| Compound | Space group | Functional | Result |
|---|---|---|---|
| K2AgSn3S8 | R3m | r2SCAN+rVV10 | ⟨V_Bader⟩(K) 22.7 Å3; ⟨V_Bader⟩(Ag) 16.6 Å3; ⟨V_Bader⟩(Sn) 14.4 Å3; ⟨V_Bader⟩(S) 30.2 Å3 |
| V2Ni9Sb | No. 123 | r2SCAN | electron occupation of the 3d subshell per vanadium atom 3.9; occupied V 3d band centre relative to EF -2.91 eV; electron occupation of the 3d subshell per nickel atom 8.9; occupied Ni 3d band centre relative to EF -2.39 eV; electron occupation of the 5s subshell per antimony atom 1.6; occupied Sb 5s band centre relative to EF -11.09 eV |